First-principles data

Crystal & Case & Method & Remark & Distance between the projectile and the closest atom at time 31.6 fs [Å] & Distance between the projectile and the closest atom at time 40.6 fs [Å] & Distance between the projectile and the closest atom at time 49.6 fs [Å] & Distance between the projectile and the closest atom at time 64.6 fs [Å] & Distance between the projectile and the closest atom at time 87.1 fs [Å] \\
\hline
a-Si$_3$N$_4$ with F and NH after structural rearrangement & one impact of a neutral 25 eV Ne atom, perpendicular incidence, target point 0.1 Å from the highest Si, line 0.69 Å from F lying 0.6 Å above the top and 0.10 Å from Si lying 0.8 Å below the top, substrate at 0 K, depth zero at the host's highest atom and negative above it & r2SCAN molecular dynamics & one trajectory, not a mean; a learned potential made the glass & 1.79 & 2.16 & 1.90 & 1.90 & 3.08 \\